compound, space group, system, theory, remark, result, lab value
zinc-blende CdSe, F-43m, "neutral Cd interstitial, 32-atom cell", HSE06@PBE, -, calculated largest Eg near the Fermi energy 0.912 eV; calculated energy of the lowest unoccupied state relative to the highest occupied state 0.797 eV, "undoped CdSe (zincblende, F-43m): band gap = 1.7 eV (300 K)"
HfSn3S2Se6, "P3m1, trigonal", "substitutional I impurity at the Se site (ISe) (site 3 of 6), 1 out of 18", PBE+D3(BJ), doubtful, calculated largest Eg near the Fermi energy 0.298 eV, -